HSE06 gives HfZr2Ga2(100) (P4/mbm, no. 127) (film thickness 3.6 Å) a theoretical band gap of 0.00 eV.